Calculated properties

- amorphous In-Ga-Zn oxide (In:Ga:Zn = 2:3:1), O atom (neighbours Ga at 1.91 Å (which has 4 O), Ga at 2.12 Å (4 O), In at 2.15 Å (5 O), In at 2.57 Å (6 O); 2.4 Å from the defect) at an O vacancy (charge 0; the missing O was bonded to 2 In and 2 Ga; nearest metals In at 1.9 Å, Ga at 1.9 Å, Ga at 2.4 Å, In at 2.4 Å and In at 3.6 Å): r2SCAN with half a core hole (remark: such values missed their lab check; a learned potential made the glass) shift in the O K-edge absorption threshold with respect to the same atom without the defect -0.32 eV, E_centroid(with defect) − E_centroid(without defect) for the same atom's O K-edge absorption -0.52 eV
- a-In-Ga-O (cation ratio In:Ga = 1:1), O atom (neighbours Ga at 2.01 Å (which has 5 O), In at 2.12 Å (5 O), In at 2.16 Å (5 O), In at 2.32 Å (5 O); 2.4 Å from the defect) at an O vacancy (charge +2; the missing O was bonded to 1 In and 2 Ga; nearest metals Ga at 1.9 Å, Ga at 2.1 Å, In at 2.4 Å, In at 3.4 Å and In at 3.6 Å): r2SCAN with half a core hole (remark: such values missed their lab check; a learned potential made the glass) shift in the O K-edge absorption threshold with respect to the same atom without the defect 0.59 eV, E_centroid(with defect) − E_centroid(without defect) for the same atom's O K-edge absorption -0.14 eV
- a-In-Ga-O (cation ratio In:Ga = 1:5), O atom (neighbours Ga at 1.86 Å (which has 4 O), Ga at 1.93 Å (4 O), Ga at 1.94 Å (4 O); 2.1 Å from the defect) at an O vacancy (charge +2; the missing O was bonded to 3 Ga; nearest metals Ga at 2.0 Å, Ga at 2.2 Å, Ga at 2.3 Å, Ga at 3.2 Å and Ga at 3.9 Å): r2SCAN with a full core hole (remark: such values missed their lab check; a learned potential made the glass) shift in the O K-edge absorption threshold with respect to the same atom without the defect -0.09 eV, E_centroid(with defect) − E_centroid(without defect) for the same atom's O K-edge absorption -0.31 eV
- a-In-Ga-O (cation ratio In:Ga = 2:1), O atom (of a hydroxyl; neighbours In at 2.23 Å (which has 6 O), In at 2.26 Å (5 O); H at 0.971 Å; 0.97 Å from the defect) at interstitial H (charge +1; as a hydroxyl; nearest metals In at 2.6 Å, In at 2.6 Å, In at 2.8 Å, Ga at 2.8 Å and Ga at 3.0 Å): LAK with a full core hole on r2SCAN geometries (remark: such values missed their lab check; a learned potential made the glass) shift in the O K-edge absorption threshold with respect to the same atom without the defect 2.13 eV, E_centroid(with defect) − E_centroid(without defect) for the same atom's O K-edge absorption 0.56 eV